Computed values

| compound | system | functional | remark | Zn 2p ⟨ΔEb⟩ over the 17 sites with bonds to 3 O (zero at the mean Zn binding energy of the film without defects) [eV] | Zn 2p ⟨ΔEb⟩ over the 3 sites with bonds to 4 O (zero at the mean Zn binding energy of the film without defects) [eV] |
|---|---|---|---|---|---|
| amorphous InGaZnO4 | metal with a share of the trapped electrons at an O vacancy (charge 0) | r²SCAN ΔSCF | not checked against measurements; a learned potential made the glass; some sites may ionize in a larger cell; some sites include a lasting rearrangement of the glass | 0.01 | -0.31 |